DFT results

TaCu3TeSe2S (Cm)
functional: hybrid DFT (HSE06)
calculated smallest direct band-gap energy Eg,dir: 2.91 eV
calculated SOC-corrected band gap: 2.19 eV
density ρ: 5.94 g/cm³
decomposition energy (negative if stable): -1 meV/atom